First-principles data

At the PBEsol level, SmCoSb2 (space group P4/nmm) shows a net moment of 1.59 μB per atom.
According to PET-MAD-S 1.6 (machine-learned potential), Ta3S4 (space group P63/m) has a shear modulus (Hill average) of 64.74 GPa, a Young's modulus (Hill average) of 159.4 GPa, an elastic constant C11 of 166.5 GPa, an elastic constant C12 of 52.40 GPa, an elastic constant C13 of 62.18 GPa and an elastic constant C33 of 211.2 GPa.
According to HSE06, monoclinic LaY5Ir2O14 (space group C2/m) has a net moment of 0.18 μB per atom.
According to HSE06, a neutral Cu vacancy defect (site 3 of 3) in trigonal Sc3Cu2Zn (space group P-3m1) (36-atom cell) has a density of states within about 0.4 eV of the Fermi level of 0.568 states/eV per atom.
According to r²SCAN+D3(BJ)-ATM, a (11-20)-oriented trigonal ordered Rb0.5K2.5P surface (space group P3m1) (14.1 Å film) has a surface energy of 0.34 J/m².
At the r2SCAN level, monoclinic Y3Cu2Pd2Ga4 (space group Cm) shows a mean distance from Pd to its 6 nearest neighbours of 2.699 Å and a mean distance from Cu to its 6 nearest neighbours of 2.670 Å.
According to vdW-DF3-opt2, a (110) slab of Au2Al (about 8 Å thick, with Ga for the outermost Al) (remark: doubtful) has a density of states within about 0.2 eV of the Fermi level of 0.335 states/eV per atom.
At the PBEsol level, a Sc-for-Ca substitution in cubic CaMg2La (space group Fm-3m) (1 in 8) shows a lattice constant a of 7.789 Å, a mean distance from the doped site to its 8 nearest neighbours of 3.266 Å and a change in volume per atom of -1.745 %.
At the optB88-vdW level, a (010)-oriented monoclinic Cs2Tl3Cl5 surface (space group C2/m) (6.8 Å film) shows an ionization potential of 4.84 eV.
According to DSH, a neutral O vacancy (3-fold site) in LuAlO3 (space group Imma) (40-atom cell) has a theoretical gap between filled and empty levels of 3.863 eV.
According to PBEsol, a Mn-for-Ni substitution in tetragonal NbNi2Zn3 (space group P4/mmm) (1 in 8) (remark: doubtful) has a net spin moment of the cell of 3.595 μB.
According to r²SCAN+D3(BJ)-ATM, cubic KVCl6 (space group F-43m) has an energy of formation of -1.50 eV per atom.
According to v2-sregTM, the (100) surface of Pd3S (space group Cmcm) (7.3 Å film) has a density of states within about 0.2 eV of the Fermi level of 0.516 states/eV per atom.
At the HSE06 level, a (100)-oriented tetragonal ordered PbS0.2Se0.4Te0.4 surface (space group I4mm) (9.3 Å film) shows an electron affinity of 3.56 eV.
At the BEEF-vdW level, a Si-for-Sb substitution (next to 1 Ga and 3 In) in monoclinic In3Ga2AlSb6 (space group Pm) (1 in 12) shows a substitution energy of 0.97 eV.
At the BEEF-vdW level, a Ge-for-In substitution in orthorhombic SrMg5In2 (space group Immm) (1 in 6) shows a substitution energy of -0.45 eV.
At the r2SCAN level, orthorhombic TiV13Co2 (space group Imma) (middle pair) (remark: doubtful: the cells may differ in a second way, such as a distortion that only some of them made, so their differences needn't come from the stated change) shows an interaction energy of the pair (negative for attraction) of -0.100 eV.
According to PBEsol, a P-for-S substitution (site 3 of 3) in hexagonal Y3NiAlS7 (space group P6_3) (1 in 14) (remark: doubtful: two programs disagree under PBEsol) has a substitution energy of 1.52 eV.
At the HSE06 level, monoclinic K3NbO2SeS (space group Cm) shows a bulk modulus of 15 GPa.
According to HISS, a (110) slab of ZrCu2In (about 9 Å thick, with Co for the outermost Cu) (remark: doubtful) has a largest spin moment on one atom of 1.856 μB.
At the rev-vdW-DF2 level, a neutral N-on-Al antisite in Hf2AlN MAX phase (space group P6_3/mmc) (32-atom cell) shows a density of states within about 0.4 eV of the Fermi level of 0.362 states/eV per atom.
According to LAK, a neutral O interstitial in K2GeF6 (space group P-3m1) (27-atom cell, from the pure elements) (remark: doubtful: it includes the strain energy of another functional's geometry) has a defect formation energy of 2.60 eV.
According to r2SCAN, a neutral Mg-on-La antisite (12-fold site) in tetragonal MgLa3Ag4 (space group P4/mmm) (32-atom cell) has a mean outward shift of the defect site's first shell of neighbours of -0.163 Å and a largest shift of a host atom of 0.249 Å.
According to HSE06, the (001) surface of Mg8Rh2Au (space group C2/m) (18.5 Å film) has a density of states within about 0.2 eV of the Fermi level of 0.353 states/eV per atom.